Calculated properties

Formula	Symmetry	System	Functional	Remark	Substitution energy [eV]
Li1 Sc1 Sn1	F-43m, #216	lead dopant on a lithium site (Pb_Li), 1 in 8	revPBE	doubtful: it includes the strain energy of another functional's geometry	1.26
L12 lanthanum tristannide	Pm-3m, #221	yttrium dopant on a lanthanum site (Y_La), 1 in 8	r²SCAN	-	0.60
calcite-type ScBO3	R-3c	Zn substituting for B, 1 in 8	vdW-DF-C09	doubtful: it includes the strain energy of another functional's geometry	5.82
Ge5 Si1	P2_1, #4	manganese dopant on a silicon site (Mn_Si), 1 in 4	PET-OMat-S (machine-learned potential)	-	1.61